r2SCAN run on triclinic Ga4Al2PBi2Sb3 [P1] finished: average bond length from Bi to its 4 closest atoms = 2.728 angstrom
PBEsol run on triclinic Zn2Sn2BiAsSb2 [P1] finished: average bond length from Bi to its 4 closest atoms = 2.792 angstrom